{"compound": "Sr3Ga2O5Cl2", "space_group": "I4/mmm, No. 139", "system": "cell parameters taken from Ca3Ga2O5Cl2", "method": "DFT-LDA", "average electron effective mass [mₑ]": 0.53}